Calculated properties

formula, theory, remark, energy of the segregated solute minus that at its most stable site in bulk Ti [eV]
H grain-boundary diffusion in the (10-11)[1-210] symmetric tilt GB of HCP Ti, DFT-r2SCAN, this method missed its lab check, -0.09